crystal  space group  system  functional  remark  result
trigonal ordered W$_{0.5}$Mo$_{0.5}$SSe  P3m1  +2% biaxial strain in (0001), no Poisson relaxation  PBE+D3(BJ)  without LO-TO splitting  highest zone-center phonon frequency 429 cm⁻¹
orthorhombic ordered Mg$_{0.25}$Cd$_{0.5}$Zn$_{0.25}$O  Amm2  -  GGA-PBEsol  -  formation energy -1.53 eV per atom